Computed values

CaMg4Pd2 (No. 136), (001) surface, 4.4-Å-thick slab / r2SCAN+rVV10 (remark: doubtful) / D(E) averaged from about 0.2 eV below to about 0.2 eV above EF: 0.452 states/eV per atom
W3MoSe4Te4 (No. 6) / LDA / D(E) averaged from about 0.4 eV below to about 0.4 eV above EF: 0.306 states/eV per atom
dolomite-type SrMgC2O6, Ge substitutional on C (GeC), sublattice concentration 1/8 / r²SCAN / cell length a: 4.968 Å / cell length c: 16.49 Å / average distance from the dopant site to its 3 nearest neighbors: 1.679 Å / volume change per atom: 2.474 %
Mg4Pt2InAl (No. 187), (11-20) surface, 6.7-Å-thick slab / r²SCAN / D(E) averaged from about 0.2 eV below to about 0.2 eV above EF: 0.487 states/eV per atom
Ba2CuO3 (No. 71), Hf substitutional on Cu (HfCu), sublattice concentration 1/5 / vdW-DF3-opt2 / D(E) averaged from about 0.4 eV below to about 0.4 eV above EF: 0.105 states/eV per atom
Ti4CrWGa4 (No. 83) / AM05 (remark: doubtful: it includes the strain energy of another functional's geometry) / enthalpy of mixing ΔH_mix from the P4/mbm end members Ti2CrGa2 and Ti2WGa2: -16.84 meV atom⁻¹
Ba3SrRu2O9 (No. 164) / GGA-PBEsol / cell length a: 5.801 Å / cell length c: 7.264 Å
Ba3NiRu2Ir3Sb2As4 (No. 1) / r²SCAN / density ρ: 8.791 g/cm^3 / mean nearest-neighbor separation: 2.640 Å / cell length a: 5.944 Å / unit cell dimension b: 7.127 Å / cell length c: 9.279 Å / average distance d_avg from As to the 4 nearest atoms: 2.427 Å
CaPdAs2 (Cmcm) / PET-OMat-S (machine-learned potential) / polycrystalline shear modulus in the Voigt-Reuss-Hill approximation: 23.24 GPa / E_Hill: 63.47 GPa / ν (Hill average): 0.365 / aggregate compressional wave velocity VP: 4.345 km/s / transverse acoustic velocity vT in polycrystalline form: 2.001 km/s / Debye temperature ΘD from the average sound velocity: 242.5 K
Ta2NiSi2 (No. 12) / PBEsol+DMFT / highest long-lived on-site d-electron moment in the paramagnetic (PM) phase: 0.016 μB / largest instantaneous d-electron local moment: 0.966 μB / quasiparticle mass enhancement: 1.035
Ru5Co (No. 155) / r²SCAN / atomic volume: 13.0 Å3/atom
MgYNiCu (F-43m), In substituting for Mg, 1 in 8 / r2SCAN+rVV10 / D(E) averaged from about 0.4 eV below to about 0.4 eV above EF: 0.641 states/eV per atom